First-principles data

[RPBE//r²SCAN+rVV10] α-cristobalite SiO2(101) with a single-silanol density of 4.9 × 10^14 cm⁻², etch step (*O)3SiF + H2O(g) → (*O)2SiF(OH) + *OH (H2O breaking the Si-O back bond), A = 1.63 nm² per surface cell (remark: r2SCAN+rVV10 missed its lab check on barriers; a higher saddle may lie on the way): intrinsic activation energy (relative to the adsorbed reactant) = 1.95 eV, E_TS relative to the separated reactants = 1.60 eV, reverse activation barrier, E_a,rev = 0.50 eV
[rev-vdW-DF2//r²SCAN+rVV10] Si(100)-(2×1):H with one H on each dimer atom, etch step (*Si)2(*SiH)GeF + HF(g) + H2O(g) → (*Si)2GeF2 + *SiH2 + H2O(g) (HF breaking the Ge-Si dimer bond, with H2O as the proton's relay; Ge in place of the reacting Si atom), A = 1.18 nm² per surface cell (remark: r2SCAN+rVV10 missed its lab check on barriers): intrinsic activation energy (relative to the adsorbed reactant) = 1.49 eV, E_TS relative to the separated reactants = 0.60 eV, backward barrier from the adsorbed product state = 1.50 eV